DFT results

[r2SCAN] La2CoAu (Amm2): elastic shear modulus = 17.6 GPa, Young's modulus = 48.2 GPa, Poisson coefficient = 0.37, crystal density = 8.89 g/cc, bulk modulus = 59.9 GPa, universal elastic anisotropy index = 0.46
[r2SCAN] PdPt3Al4 (R3): electronic density of states N(E_F) with SO coupling = 0.17 per eV per atom
[r2SCAN] Hf3Ni2Pd2P4 (Pm): electronic density of states N(E_F) with SO coupling = 0.14 per eV per atom
[r2SCAN] LaYSi (P4/nmm): absorption cross section per particle volume (C_abs/V) for a small sphere immersed in water, 400 to 700 nm = 14 μm²/μm³, absorption cross section per particle volume (C_abs/V) for a small sphere immersed in water, 700 to 1350 nm = 5.5 μm²/μm³
[r²SCAN+U] NiCoAsO6 (P-31c): V_zz(O) = -8.65 ×10²¹ V/m², asymmetry parameter of the electric field gradient at O = 0.42, absolute value of the nuclear quadrupole coupling constant of oxygen = 5.35 MHz, highest pure quadrupole resonance frequency of oxygen = 1.55 MHz
[r2SCAN] Pd5Cu3 (Fmmm): interband contribution to ε_2 at 0.5 eV = 105, interband contribution to ε_2 at 0.75 eV = 52, interband contribution to ε_2 at 1 eV = 39, interband contribution to ε_2 at 1.25 eV = 30, interband contribution to ε_2 at 1.5 eV = 25, interband contribution to ε_2 at 2 eV = 17
[r²SCAN+rVV10] TeS2 (C2): electron density-of-states effective mass = 1.4 m_e, effective density of states in the conduction band at 300 K = 4.2e+19 cm^-3, gap to the next-higher conduction band = 0.26 eV, hole effective mass m_h* = 0.48 m_e, m*_DOS,h = 2.0 m_e, effective valence band density of states (300 K) = 6.9e+19 cm^-3
[r2SCAN] Ta2Cr2C3 (C2/m): single-crystal elastic constant C46 = -27.2 GPa
[HSE06] CaLa2Se4 (I-42d): calculated minimum direct energy gap = 2.60 eV, calculated SOC-corrected band gap = 2.43 eV, calculated minimum direct band gap with spin-orbit coupling = 2.43 eV
[r2SCAN] CaScHf2N4 (Imma): cell volume per atom = 12.2 Å³/atom
[r2SCAN] Pd7InTe2 (I4/mmm): cell volume per atom = 18.3 Å³/atom
[r²SCAN+rVV10] C9H6BrNO2 (P21/c): hole band mass in a direction inclined at 2° to [100] = 4.5 m_e, effective mass of holes at 2° to the ab-plane normal = 11 m_e, hole effective mass along b = 24 m_e
[r²SCAN + spin-orbit coupling] TlN2F (Cm): spin-splitting energy ΔE (VB) = 20 meV, SOC-induced conduction-band spin splitting = 7 meV, CB spin-splitting coefficient α = 0.27 eV Å
[HSE06] MgNiMnO(PO4)2 (Pnma): calculated energy gap = 2.22 eV
[r²SCAN + spin-orbit coupling] Ga2S3 (R-3m): spin-splitting energy ΔE (VB) = 0.00 meV, valence-band spin-splitting strength α_v = 0.00 eV Å, SOC-induced conduction-band spin splitting = 0.00 meV, CB spin-splitting coefficient α = 0.00 eV Å
[r2SCAN] LaPd4Ga (Cmmm): single-crystal elastic constant C44 = 26.0 GPa, single-crystal elastic constant C55 = 63.5 GPa, single-crystal elastic constant C66 = 35.3 GPa
[r²SCAN+U] V3O4F2 (Pc): net spin moment = 0.56 μB per atom
[r²SCAN+rVV10] C12H14CaN4O8 (C2/c): energy offset between the first and second valence bands = 0.00 eV
[r²SCAN shifted to the HSE06 gap] Li2Ce2O2TeSe (P4mm): n(0) = 2.18, high-frequency dielectric constant = 4.76, real refractive index (589 nm) = 2.26, optical birefringence (λ → ∞) = 0.057, birefringence at a wavelength of 589 nm = 0.061, direct optical absorption onset E_onset at 1 μm⁻¹ = 2.84 eV
[r2SCAN] EuYGe2O7 (C2): europium 5d occupation number per atom = 1.1, occupied Eu 5d band center relative to the valence band maximum = -2.64 eV, europium 4f occupation number per atom = 6.2, occupied Eu 4f band center relative to the valence band maximum = -0.83 eV, yttrium 4d occupation number per atom = 1.1, occupied Y 4d band center relative to the valence band maximum = -2.66 eV
[r2SCAN] SrCo3Ga2 (P6/mmm): distance between the nearest cobalt and gallium atoms = 2.46 angstrom, distance between the nearest strontium and gallium atoms = 3.14 angstrom
[HSE06 + spin-orbit coupling] BiSb3Te6 (R-3m): m_h* in the heaviest direction = 0.34 m_e, m*_DOS,h = 0.54 m_e, effective valence band density of states (300 K) = 9.8e+18 cm^-3
[r²SCAN+rVV10] Rb2BiPuSe4 (P2/m): spacing between the uppermost valence band and the next one of like spin = 0.00 eV
[r2SCAN] Zr2Pd9Bi (P4/mmm): absorption cross section per particle volume (C_abs/V) for a small sphere immersed in water, 400 to 700 nm = 9.8 μm²/μm³, absorption cross section per particle volume (C_abs/V) for a small sphere immersed in water, 700 to 1350 nm = 3.1 μm²/μm³
[r²SCAN+rVV10] CsRbAgBi (P21/m): calculated minimum direct band gap with spin-orbit coupling = 1.17 eV
[r²SCAN+rVV10] BaPb4Cl10 (R-3m): electron density-of-states effective mass = 3.4 m_e, effective density of states in the conduction band at 300 K = 1.6e+20 cm^-3, gap to the next-higher conduction band = 0.24 eV, hole effective mass m_h* = 2.3 m_e, m*_DOS,h = 4.9 m_e, effective valence band density of states (300 K) = 2.7e+20 cm^-3
[r2SCAN] Cr2ZnN (R3m): cell volume per atom = 11.5 Å³/atom
[r2SCAN] HfTiSn (P63/mmc): absorption cross section per particle volume (C_abs/V) for a small sphere immersed in water, 400 to 700 nm = 16 μm²/μm³, absorption cross section per particle volume (C_abs/V) for a small sphere immersed in water, 700 to 1350 nm = 5.3 μm²/μm³
[r²SCAN + spin-orbit coupling] Fe2PdPt3 (Fddd): magnetocrystalline anisotropy constant = 4.39 MJ/m³, MAE = 1.2 meV per magnetic atom, magnetic anisotropy field H_K = 10 T, κ (magnetic hardness) = 2.21, theoretical limit of the magnetic energy product (BH)_max = 225 kJ/m³, spin-only magnetisation = 1.06 T
[r2SCAN] LaY2Ir2PtZn3 (Amm2): lanthanum 5d occupation number per atom = 2.5, normalized first moment of the occupied La 5d projected density of states about E_F = -2.84 eV, lanthanum 4f occupation number per atom = 0.2, normalized first moment of the occupied La 4f projected density of states about E_F = -1.98 eV, yttrium 4d occupation number per atom = 2.2, normalized first moment of the occupied Y 4d projected density of states about E_F = -2.76 eV
[r2SCAN] C20H8Br2O2 (P21/c): electronic band gap at the r2SCAN level without SOC = 1.20 eV
[r²SCAN+rVV10] Y2ScSb2 (P4/mbm): calculated SOC-corrected band gap = 0.00 eV